Simulation summary

formula	space group	functional	result
SrRh2Ge2	I4/mmm	DFT (r2SCAN)	stiffness coefficient c$_{11}$ 194 GPa; stiffness coefficient c$_{12}$ 77.7 GPa; stiffness coefficient c$_{13}$ 56.1 GPa; stiffness coefficient c$_{33}$ 99.9 GPa; stiffness coefficient c$_{44}$ 62.4 GPa; stiffness coefficient c$_{66}$ 87.9 GPa
YKSiS$_{4}$	P2$_{1}$, monoclinic	DFT (r2SCAN)	average Bader volume of K 22.2 Å³; average Bader volume of Y 14.7 Å³; average Bader volume of Si 5.3 Å³; average Bader volume of S 32.8 Å³
BaCu$_{2}$P$_{2}$O$_{8}$	P$\bar{1}$, triclinic	DFT (r2SCAN)	conduction-band density-of-states effective mass 19 m_e; conduction-band effective DOS at 300 K 2.1e+21 cm^-3; energy difference from the first conduction band to the next with the same spin 0.00 eV; energy offset to the CBM of the other spin channel 0.00 eV; effective mass of holes 28 m_e; effective hole mass for density of states calculations 8.5 m_e
SrMg5Ag2	Immm	DFT (r2SCAN)	average Bader volume of Sr 22.6 Å³; average Bader volume of Mg 13.8 Å³; average Bader volume of Ag 52.1 Å³
Ca2ZnAs2	Ibam	DFT (r2SCAN)	B/G ratio 1.98; longitudinal acoustic velocity 4.75 km s⁻¹; transverse sound velocity 2.61 km s⁻¹; Debye sound velocity v$_{D}$ 2.91 km s⁻¹; Debye temperature T$_{D}$ 302 K; κ$_{L}$,min 0.67 W/m·K
Ti2Co2PdAl5	P4/mbm	DFT (r2SCAN)	R at λ = 450 nm 46 %; R at λ = 550 nm 55 %; R at λ = 633 nm 57 %; R at λ = 650 nm 58 %
LaRa$_{2}$SbO$_{6}$	Fm$\bar{3}$m, cubic	DFT (r2SCAN)	electron band mass 0.40 m_e
Hf$_{4}$MgLa$_{8}$O$_{20}$	Pm, monoclinic	r2SCAN shifted to the HSE06 gap	computed absorption onset relative to the band gap 0.00 eV; direct absorption edge (α = 10 μm⁻¹) 1.52 eV; direct optical absorption coefficient α at λ = 589 nm 2.4 per μm; limiting efficiency of a 0.5-micrometre-thick solar cell based on the direct absorption spectrum 30.9 %
magnesium cobalt diphosphate	P$\bar{1}$, triclinic	r2SCAN+U	AFM ordering temperature (T$_{N}$) 2.2 K; molecular-field ordering temperature 7.5 K; Curie–Weiss temperature -7.9 K; width of the magnon spectrum 1.2 meV; maximum magnon velocity 0.77 km s⁻¹; lowest magnon velocity 0.14 km s⁻¹
PuK$_{2}$Cl$_{5}$	Pnma, orthorhombic	r2SCAN+U	average Bader volume of K 20.9 Å³; average Bader volume of Pu 20.1 Å³; average Bader volume of Cl 32.2 Å³
CsEuHgTe3	Cmcm	r2SCAN+rVV10	DOS at E$_{F}$ with SOC 0.65 per eV per atom
Pt$_{4}$Ge$_{2}$Bi$_{3}$	C2/m, monoclinic	DFT (r2SCAN)	volume-normalized absorption cross section of a small nanosphere in water (400–700 nm) 12 μm²/μm³; volume-normalized absorption cross section of a small nanosphere in water (700–1350 nm) 4.0 μm²/μm³